Crystal; Symmetry; Functional; Remark; Energy of mixing from GeSiO4 and SnSiO4 in the C2 structure [meV/atom]
SnGeSi2O8; No. 1; DFT (PBE); doubtful: it includes the strain energy of another functional's geometry; -6.333